ωB97X-D3(BJ) run on gaseous GaBr3(py), name: tribromo(pyridine)gallium finished: Ga–Br distance (center to ligand) = 2.298 Å, interatomic distance d(Ga-N) = 2.041 Å, θ_min(Br–Ga–Br) = 114 °, largest ∠Br–Ga–Br = 116 °, smallest Br–Ga–N bond angle = 102 °, widest Br–Ga–N angle = 104 °